## HfZrZn2 (space group P4mm)
PBE results
density of states within about 0.2 eV of the Fermi level: 0.673 states/eV per atom

## Pt3Se4Te2 (space group P3m1)
LDA results
density of states within about 0.2 eV of the Fermi level: 0.348 states/eV per atom

## EuGe2-type calcium disilicide(11-20) surface, 7.8 Å film
LDA results
density of states within about 0.2 eV of the Fermi level: 0.344 states/eV per atom

## Ti2CN (space group R-3m), (11-20) surface, 9.0 Å film
PBE results
density of states within about 0.2 eV of the Fermi level: 0.438 states/eV per atom